| crystal | symmetry | system | functional | remark | principal ¹⁷⁷Hf hyperfine value (smallest in size) [MHz] | principal ¹⁷⁷Hf hyperfine value (middle in size) [MHz] | principal ¹⁷⁷Hf hyperfine value (largest in size) [MHz] |
|---|---|---|---|---|---|---|---|
| monoclinic HfO2 | P21/c | La on Hf's site next to Ta on Hf's site, charge -1, spin 1/2, about C1 symmetry, nucleus: Hf with 7 O at 2.05 to 2.23 Å, 3.39 Å from the atom with the most spin | HSE06 | hardly checked against measurements for such a metal; the isotropic part lacks core polarization | 20.7 | 21.6 | 22.2 |